Simulation summary

Within DFT (PBEsol), LiFeCl4 in I-4 is found to have a hole mass (harmonic mean over directions) of 2.057 m_e, a shear modulus (Hill average) of 3.05 GPa, a Young's modulus (Hill average) of 7.68 GPa, an elastic constant C11 of 7.79 GPa, an elastic constant C12 of 1.87 GPa and an elastic constant C13 of 5.59 GPa. Sr<sub>3</sub>Pt<sub>8</sub>Zn in Cm, monoclinic was studied in HSE06 hybrid DFT, where its density of states within about 0.4 eV of the Fermi level equals 0.344 states/eV per atom. PdPt3Au2Zn2 in I4mm was studied in DFT (PBEsol), where its volume equals 14.9 Å³ per atom. Within DFT (PBEsol), the (100) surface of TaNb5W2 in I4/mmm (6.9 Å film) is found to have a work function of 4.70 eV. Within r2SCAN meta-GGA, the (11-20) surface of RuCo2Ni in R3m (7.6 Å film) is found to have a density of states within about 0.2 eV of the Fermi level of 0.967 states/eV per atom, a spin polarisation near the Fermi level of -34.98 % and a largest spin moment on one atom of 2.122 μB. The point defect Ta<sub>V</sub> in VMo<sub>7</sub> in P4/mmm, tetragonal (substitution level 1/4) was studied in vdW-DF3-opt1 (remark: doubtful: it includes the strain energy of another functional's geometry), where its substitution energy equals -0.02 eV. The point defect Mg<sub>Ag</sub> in FrAg<sub>2</sub>CuSe<sub>2</sub> in C2/m, monoclinic (substitution level 1/8) was studied in DD-r²SCANH, where its calculated widest gap near the Fermi level equals 2.003 eV, its net spin moment of the cell equals 1 μB and its largest spin moment on one atom equals 0.073 μB. Within r2SCAN meta-GGA, the (11-20) surface of LuSF in R-3m, rhombohedral (slab thickness = 3.9 Å) is found to have a surface energy of 0.58 J/m². A neutral Cd interstitial in CdIn2GeN4 in I-42m (32-atom cell, from the pure elements) was studied in DFT-LDA (remark: doubtful: it includes the strain energy of another functional's geometry), where its formation energy equals 5.28 eV. Within r2SCAN meta-GGA, the (110) surface of TaMnFeSn in F-43m, cubic (slab thickness = 6.4 Å) is found to have a work function of 4.59 eV. Within SG4, the (100) surface of Mg<sub>5</sub>S<sub>4</sub>Se in I4/mmm, tetragonal (slab thickness = 3.7 Å) is found to have an ionization energy of 4.94 eV. Within r2SCAN meta-GGA, a neutral Sb-on-Ga antisite in GaAl3Sb4 in I-42m (32-atom cell) is found to have a calculated gap between filled and empty levels of 0.000 eV. Within r2SCAN meta-GGA, the (010) surface of Mo<sub>2</sub>AsS<sub>2</sub> in P2<sub>1</sub>/m, monoclinic (slab thickness = 7.9 Å) is found to have a work function of 4.54 eV. Within PBEsol+DMFT, Fe<sub>6</sub>CoNi in P4/mmm, tetragonal is found to have a largest lasting moment of a d shell in the paramagnet of 2.015 μB and a largest instantaneous moment of a d shell of 2.458 μB. P substituting for Se (site 3 of 7) in Ga8TeSe7 in P1 (1 in 14) was studied in HSE06+D3(BJ) (remark: doubtful), where its net spin moment of the cell equals 0.500 μB and its largest spin moment on one atom equals 0.108 μB. Within mTASK, the (110) surface of HfTiMoCu in P4mm, tetragonal (slab thickness = 9.1 Å) is found to have a work function of 3.88 eV. Within DFT (PBEsol), the point defect Cd<sub>i</sub><sup>0</sup> in Lu<sub>4</sub>PtCd in F-43m, cubic (24-atom simulation cell, with respect to the elemental phases) is found to have a formation energy of 1.46 eV. A (110)-oriented slab of MgMnRhPt (roughly 9 Å in thickness, outermost Mg sites occupied by Cd) was studied in HISS, where its work function equals 4.39 eV. Within DFT-LDA, the point defect N<sub>S</sub> in CuMn<sub>2</sub>S<sub>4</sub> in Fd-3m, cubic (6.25% N-doped) is found to have a density of states within about 0.4 eV of the Fermi level of 0.540 states/eV per atom, a spin polarisation near the Fermi level of -41.62 %, a net spin moment of the cell of 19.93 μB and a largest spin moment on one atom of 2.435 μB. Within TASK, Pb3CdTe4 in Cmmm (remark: doubtful: the gap is so narrow that the bands may be inverted) is found to have an electron effective mass of 0.18 electron masses. The (10-10) surface of Pt<sub>2</sub>NiAl<sub>4</sub> in R-3m, rhombohedral (slab thickness = 6.0 Å) was studied in r²SCAN+rVV10, where its density of states within about 0.2 eV of the Fermi level equals 0.386 states/eV per atom. A free-standing 2D crystal of ZrTe<sub>2</sub> in P6<sub>3</sub>mc, hexagonal (3 layers thick) was studied in r²SCAN+rVV10 (remark: doubtful: the result may have an error that comes from the set-up or the analysis), where its work function equals 5.00 eV. Within TM, a neutral Mg interstitial in MgPd5Bi in P4/mmm (28-atom cell) is found to have a density of states within about 0.4 eV of the Fermi level of 0.372 states/eV per atom. Within SevenNet-l3i5 (machine-learned potential), the point defect Ca<sub>Mg</sub> in Mg<sub>2</sub>AuAg in Fm-3m, cubic (substitution level 1/16) is found to have a substitution energy of 0.14 eV.